Within DD-RSH-CAM, a V_As center in ZnSiAsP (Cc, monoclinic) is found to have a transition level above valence band (+1/0) of 0.71 eV, a transition level below conduction band (+1/0) of 1.13 eV, a transition level above valence band (0/-1) of 1.06 eV and a transition level below conduction band (0/-1) of 0.77 eV.
The (101) surface of Sr7GeN6 (Pbcn) (ending in Sr over Sr and SrN) was studied in DFT-r2SCAN, where its outer atoms move out from slab middle (Sr) equals -0.25 Å.
Li on Zn's site next to Sn on Ga's site in InGaZnO4 (P2/m) (an ordered alloy) was studied in DFT-HSE06, where its net spin moment (charge +2) equals 2 μB, its net spin moment (charge +1) equals 1 μB and its net spin moment (charge 0) equals 0 μB.
Within DFT-HSE06, Bi vacancy in Bi2WO6 (Pca21) (site 4a at 0.02 0.08 0) is found to have a transition level above valence band (+2/+1) of 0.81 eV, a transition level below conduction band (+2/+1) of 2.54 eV, a transition level above valence band (+1/-3) of 1.36 eV and a transition level below conduction band (+1/-3) of 2.00 eV.